First-principles data

Formula  Symmetry  Case  Theory  Remark  Result
antipolar orthorhombic (Pbca) HfO2 with Be on 3.12% of the cation sites and compensating vacancies on 1.56% of the O sites  -  clamped to the polar phase's (111) plane at 0% biaxial strain, in its own lowest orientation, one quasi-random Hf31BeO63 cell  r²SCAN+rVV10  -  Q<sub>Bader</sub>(Be), mean 1.76 e; Q<sub>Bader</sub>(Hf), mean 2.73 e; Q<sub>Bader</sub>(O), mean -1.37 e
(0001) surface of β-Si<sub>3</sub>N<sub>4</sub> with 6.0 NH<sub>2</sub> nm⁻² and 6.0 NH nm⁻²  -  etch step (*N)2SiF2 + HF(g) + HF(g) → (*N)SiF3 + *NH + HF(g) (HF breaking the Si-N back bond, with a second HF as the proton's relay; once the site has reacted with 1 HF; the site also has a dative bond to *NH2), 1.50 nm² slab cell  transition-state theory on RPBE//r²SCAN+rVV10  r2SCAN+rVV10 missed its lab check on barriers; a barrierless path may exist; a higher saddle may lie on the way; a lower path may exist; the saddle covers only a later part of the step  log10 of the surface reaction rate constant in s⁻¹ at 25 °C, from the adsorbed state -16.0; log10 of the surface reaction rate constant in s⁻¹ at 250 °C, from the adsorbed state -3.7; log10 of the surface reaction rate constant in s⁻¹ at 600 °C, from the adsorbed state 2.8
amorphous ternary oxide containing indium and gallium in a mole ratio of 1 to 2  -  Ga atom (bonded to 4 O; 3.80 Å from the defect) at interstitial H (charge +1; as a hydroxyl; nearest metals Ga at 2.4 Å, In at 2.8 Å, Ga at 2.8 Å, In at 3.0 Å and Ga at 3.1 Å)  HSE06 on r²SCAN geometries  such values missed their lab check; a learned potential made the glass  C_Q (e²qQ/h) of ⁷¹Ga 23.0 MHz
non-crystalline Ru<sub>54</sub>Al<sub>36</sub>C<sub>10</sub>  -  generated by the melt-quench method, ionic motion neglected  LDA + Kubo-Greenwood on PBEsol geometries  the same calculation in r2SCAN missed its lab check on glasses; a learned potential made the glass  zero-temperature resistivity 199 μΩ cm
wurtzite ZnO  P63mc  As on O's site, net spin 0 μB at charge +3 and 1 μB at charge +2  HSE06 + one-dimensional multiphonon theory  it has rearranged away from the named sites; the same atoms are lower as another defect; a lower electronic state was found; one charge is never the lowest (negative U); one vibration describes it poorly; from an extrapolated curve; other routes probably dominate; such values missed their lab check badly, and real capture can be far faster  direct multiphonon electron capture cross-section at 300 K, charge state +3 2.9e-15 cm²; direct multiphonon electron capture cross-section at 150 K, charge state +3 7.3e-17 cm²; direct multiphonon electron capture cross-section at 450 K, charge state +3 1.1e-14 cm²; direct multiphonon electron capture coefficient at 300 K for the defect in charge state +3 6.9e-08 cm³/s; E<sub>a</sub> of the electron capture cross section around 300 K, defect initially in charge state +3 0.10 eV
tetragonal SrTiO3  I4/mcm  Cr on Ti's site, charge +2, atom: Ti with 6 O at 1.82 to 2.21 Å, 3.9 Å from the defect  HSE06 ΔSCF on r²SCAN geometries  such values missed their lab check, which had only other elements; metastable, as the same atoms form a lower defect  change in titanium 2p binding energy from its perfect-crystal value -0.10 eV
m-ZrO<sub>2</sub>(-111) fluorinated to 18.0 F atoms/nm²  -  recoil ejection of O from the surface, kick 50° from the outward normal at a random open azimuth to the O atom with 3 O-Zr bonds to the surface, 1.89 Å below the highest atom, 1.33 nm² cell at 0 K  r²SCAN molecular dynamics  not checked against measurements  estimated residual outward kinetic energy of O after escape, for a recoil energy of 16.4 eV 1.74 eV; estimated residual outward kinetic energy of O after escape, for a recoil energy of 21.17 eV 4.78 eV
wurtzite GaN  P63mc  Fe on Ga's site next to P on N's site, charge 0, spin 5/2, about C3v symmetry, nucleus: Fe with 3 N at 1.95 Å and 1 P at 2.25 Å, part of the defect and with the most spin  HSE06  transition-metal guests' couplings missed their lab check; the orbital term is left out, and may be large  ⁵⁷Fe hyperfine principal value of smallest magnitude -12.9 MHz; principal value of A(⁵⁷Fe) with the middle absolute value -12.9 MHz; largest-magnitude principal component of A(⁵⁷Fe) -14.4 MHz; core polarisation contribution to the ⁵⁷Fe Fermi contact coupling -26.2 MHz
SiO<sub>2</sub>(101) (α-cristobalite, 4.9 single silanols/nm²)  -  band of the rock of CH3 bonded to C (mixed with the skeletal bend at N bonded to two C and Hf; the 7th highest in wavenumber of 7 such; one mode per cell) at the reacting site after the step O-H* + Hf(NEt2)4 → O-Hf(NEt2)3* + HNEt2, 1.6 nm² per periodic cell  r²SCAN+rVV10  the product may have lower forms; less sure, as it couples to atoms that were held  contrib. of named motion to band 41 %
bare Si0.5Ge0.5(100), with buckled dimers (p(2×2))  -  surface Si atom (bonded to Si and 2 Ge, and to N of the adsorbate; 0.6 Å below the adsorbate-free surface's top heavy atom) beside intact adsorbed aniline, coverage 0.82 per nm²  r²SCAN on r²SCAN+rVV10 geometries  one random arrangement of the alloy  Si Bader charge (ground state) 0.40 e; Bader charge of Si with the core hole (hole charge included) -0.28 e
F/Au(100) with 8.9 F atoms nm⁻² adsorbed on the originally clean surface  -  reaction F(g) → F(surface), 1.34 nm² slab cell  RPBE//r²SCAN+rVV10  r2SCAN+rVV10 missed its lab check; a rebuilt layer, which a real surface needn't reach  average reaction energy from zero to this coverage -2.48 eV
bare Cu(100)  -  surface Cu atom (bonded to 8 Cu, and to O of the adsorbate; 0.1 Å above the adsorbate-free surface's top heavy atom; one of 3 alike) beside intact adsorbed MoO2Cl2, coverage 0.99 per nm²  r²SCAN on r²SCAN+rVV10 geometries  at best metastable, as a reacted form is lower  Cu Bader charge (ground state) 0.15 e; Bader charge of Cu with the core hole (hole charge included) 0.63 e; CLS_max − CLS_min for Cu 2p3/2 over like atoms (initial state) 0.31 eV
wurtzite ZnO(0001) sandwiched between short-circuited Hf(0001) electrodes  -  8 cation planes thick, hcp Hf strained to fit the film, single domain, at the interface that the polarization points away from  r²SCAN+rVV10  not checked against measurements; an interface reacted  vertical distance between the outermost film cations and the electrode's surface plane 4.07 Å; first-layer buckling of the electrode 0.00 Å; net Bader charge on the half of the electrode adjacent to the interface 14.53 e/nm²; avg. Bader charge, outermost film O -1.32 e; furthest extent of the film's oxygen beyond its last cation layer towards the electrode 3.21 Å
ZB indium phosphide  -  interstitial H neighboring a N substitutional on P (H<sub>i</sub>–N<sub>P</sub>), S = 1/2 center, net charge 0, symmetry ~C3v  DD-PBE0 on HSE06 geometries  -  total net spin on hydrogen atoms 0.20 electrons; total net spin on indium atoms 0.40 electrons; total net spin on nitrogen atoms 0.06 electrons; total net spin on phosphorus atoms 0.34 electrons
4H-silicon carbide  -  interstitial As (As<sub>i</sub>), 4H phase, in the +5 charge state  GGA-PBEsol  from a small supercell, whose images affect the defect strongly  nearest-neighbor As–C distance 1.91 Å; k<sub>stretch</sub>(As–C) for the nearest C 13.2 eV/Å²; interatomic distance r between As and its 2nd–4th closest C atoms 1.92 Å; bond-stretching force constant between arsenic and each of its 2nd to 4th closest carbon atoms 11.5 eV/Å²
bilayer of a-HfO<sub>2</sub> on top of a-In<sub>3</sub>GaZn<sub>2</sub>O<sub>8</sub>  -  Hf atom (bonded to 6 O at 1.95 to 2.42 Å; 2.2 Å from the defect's centre; 5.0 Å into the amorphous HfO2 from the other interface) at an O vacancy (charge +2; 5.5 Å into the amorphous HfO2 from the interface) in a stack  HSE06 ΔSCF  atoms' shifts narrowly missed their lab check; one small model of the interface; includes a wider rearrangement of the stack; atoms move off their sites; the frozen core made Hf's shifts 21% too large in test molecules  ΔBE(Hf 4f) vs. the interior mean of defect-free amorphous HfO<sub>2</sub> 0.19 eV